Q: What does LDA give for substitutional In on the Zn site (In$_{\mathrm{Zn}}$) (site 2 of 3) in ordered Mg$_{0.5}$Zn$_{0.5}$O (space group No. 8) (1-in-9 replacement) (remark: doubtful: it includes the strain energy of another functional's geometry)?
A: The substitutional energy is 1.21 eV.

Task: estimate the LDA result for substitutional Nb on the Mo site (Nb$_{\mathrm{Mo}}$) (site 1 of 3) in ordered W$_{0.25}$Mo$_{0.75}$Se$_{2}$ (space group No. 25) (1-in-6 replacement) (remark: doubtful: it includes the strain energy of another functional's geometry).
Answer: substitutional energy -0.43 eV

Q: What does PW91 give for substitutional Ti on the Sb site (Ti$_{\mathrm{Sb}}$) in Na$_{3}$SbSeS$_{3}$ (space group No. 160) (1-in-4 replacement) (remark: doubtful: it includes the strain energy of another functional's geometry)?
A: The substitutional energy is -2.79 eV.

Task: estimate the PBE result for substitutional Ga on the Si site (Ga$_{\mathrm{Si}}$) (site 2 of 2) in ordered Ge$_{0.5}$Si$_{2.5}$N$_{4}$ (space group No. 82) (1-in-10 replacement).
Answer: substitutional energy 2.65 eV

Q: What does PBE give for In substituting for Si in zinc-blende SiGe (space group F-43m) (1 in 27) (remark: doubtful: it includes the strain energy of another functional's geometry)?
A: The substitutional energy is 0.96 eV.

Task: estimate the PBEsol result for substitutional Se on the N site (Se$_{\mathrm{N}}$) (site 2 of 4) in ordered Ta$_{0.5}$Nb$_{0.5}$N (space group No. 25) (1-in-12 replacement).
Answer: substitutional energy 5.07 eV

Task: estimate the MACE-MPA-0 (machine-learned potential) result for substitutional P on the S site (P$_{\mathrm{S}}$) in GeSnSTe (space group No. 160) (1-in-7 replacement).
Answer: substitutional energy 0.88 eV

Q: What does PET-OMAD-S (machine-learned potential) give for substitutional Ta on the W site (Ta$_{\mathrm{W}}$) in WMoSe$_{2}$Te$_{2}$ (space group No. 156) (+2.25% (0001) epitaxial strain, dopant fraction 1/4) (remark: doubtful: it includes the strain energy of another functional's geometry)?
A: The substitutional energy is -1.17 eV.

Q: What does MACE-MPA-0 (machine-learned potential) give for substitutional Cu on the Co site (Cu$_{\mathrm{Co}}$) in fluorite-type cobalt disilicide (space group No. 225) (1-in-8 replacement)?
A: The substitutional energy is 2.06 eV.

Q: What does PBE+D3(BJ) give for substitutional S on the Se site (S$_{\mathrm{Se}}$) (site 1 of 3) in ordered SbTe$_{0.5}$Se$_{0.5}$ (space group No. 156) (1-in-12 replacement)?
A: The substitutional energy is -0.04 eV.

Q: What does PET-OMat-S+D3(BJ) (machine-learned potential) give for In substituting for Ge in alpha-quartz GeO2 (space group P3121) (1 in 9)?
A: The substitutional energy is 2.94 eV.

Task: estimate the r2SCAN result for N substituting for O in alpha-quartz SiO2 (space group P3221) (1 in 18).
Answer: substitutional energy 5.23 eV

Task: estimate the vdW-DF2 result for substitutional Ti on the Sc site (Ti$_{\mathrm{Sc}}$) (site 1 of 2) in Sc$_{2}$PbSnO$_{6}$ (space group No. 146) (1-in-6 replacement) (remark: doubtful: it includes the strain energy of another functional's geometry).
Answer: substitutional energy 1.16 eV

Task: estimate the LDA result for Al substituting for Ge (site 2 of 2) in Ge3N4 (space group P31c) (1 in 12) (remark: doubtful: it includes the strain energy of another functional's geometry).
Answer: substitutional energy -1.00 eV

Task: estimate the rVV10 result for In substituting for Cu in Sn3CuO4 (space group P4mm) (1 in 4).
Answer: substitutional energy -1.22 eV

Task: estimate the r2SCAN+SOC result for substitutional Pb on the Al site (Pb$_{\mathrm{Al}}$) (site 4 of 5) in In$_{2}$Al$_{5}$AsSb$_{6}$ (space group No. 1) (1-in-10 replacement) (remark: doubtful: it includes the strain energy of another functional's geometry).
Answer: substitutional energy 1.33 eV

Task: estimate the r2SCAN+rVV10 result for Mn substituting for Cd (next to 4 S) in Cd4S3Se (space group Pmm2) (1 in 16) (remark: doubtful: it includes the strain energy of another functional's geometry).
Answer: substitutional energy -0.59 eV

Q: What does PBEsol give for substitutional N on the O site (N$_{\mathrm{O}}$) in tetragonal rutile vanadium dioxide (1-in-16 replacement)?
A: The substitutional energy is 3.12 eV.

Task: estimate the PBE result for substitutional P on the Si site (P$_{\mathrm{Si}}$) (site 5 of 6) in MoSi$_{3}$C$_{4}$ (space group No. 8) (1-in-12 replacement).
Answer: substitutional energy 1.04 eV

Task: estimate the PET-OMat-S (machine-learned potential) result for substitutional Nb on the W site (Nb$_{\mathrm{W}}$) in tungsten trisulfide (WS$_{3}$) (space group No. 221) (1-in-8 replacement).
Answer: substitutional energy -1.31 eV

Q: What does PET-OMat-S (machine-learned potential) give for Sb substituting for Hf in HfNi3 (space group P63/mmc) (1 in 6)?
A: The substitutional energy is 1.72 eV.

Q: What does rVV10 give for N at a substitutional site (N$_{\mathrm{C}}$) in carbon (C) (space group No. 69) (1-in-64 replacement) (remark: doubtful)?
A: The substitutional energy is 0.83 eV.

Q: What does PET-OMat-S (machine-learned potential) give for substitutional vanadium on the Ti site in Ti$_{2}$HfCN$_{2}$ (space group No. 164) (1-in-8 replacement)?
A: The substitutional energy is 1.24 eV.

Q: What does PBE+D3(BJ) give for substitutional Sb on the Te site (Sb$_{\mathrm{Te}}$) in In$_{2}$Ga$_{2}$Se$_{3}$Te (space group No. 156) (1-in-4 replacement)?
A: The substitutional energy is 0.95 eV.

Task: estimate the r2SCAN result for substitutional Cd on the In site (Cd$_{\mathrm{In}}$) (site 1 of 2) in InGa$_{2}$N$_{3}$ (space group No. 156) (1-in-6 replacement) (remark: doubtful: it includes the strain energy of another functional's geometry).
Answer: substitutional energy 2.25 eV

Q: What does PET-OMAD-S (machine-learned potential) give for Mg substituting for Sn in Si2GeSn (space group R3m) (1 in 7)?
A: The substitutional energy is 1.29 eV.

Q: What does PBEsol give for substitutional Zn on the Ga site (Zn$_{\mathrm{Ga}}$) (site 1 of 2) in InGaAlP$_{3}$ (space group No. 156) (1-in-6 replacement)?
A: The substitutional energy is 0.94 eV.

Task: estimate the r2SCAN result for substitutional Al on the Sn site (Al$_{\mathrm{Sn}}$) in ordered Sn$_{0.25}$Si$_{0.75}$ (space group No. 156) (1-in-9 replacement).
Answer: substitutional energy -0.20 eV

Q: What does MACE-MPA-0 (machine-learned potential) give for substitutional Cl on the C site (Cl$_{\mathrm{C}}$) in Zr$_{2}$AlC MAX phase (1-in-8 replacement)?
A: The substitutional energy is 1.30 eV.

Task: estimate the LDA result for substitutional Ge on the Pb site (Ge$_{\mathrm{Pb}}$) in Li$_{6}$PtPb$_{2}$ (space group No. 189) (1-in-6 replacement) (remark: doubtful).
Answer: substitutional energy -0.16 eV

Q: What does PET-OMat-S (machine-learned potential) give for substitutional Co on the Fe site (Co$_{\mathrm{Fe}}$) in tetragonal diiron boride (1-in-16 replacement)?
A: The substitutional energy is 0.06 eV.

Task: estimate the MACE-MPA-0 (machine-learned potential) result for O substituting for N (next to 3 Nb and 3 Zr) in HfZr2NbN4 (space group P-6m2) (1 in 16).
Answer: substitutional energy -1.04 eV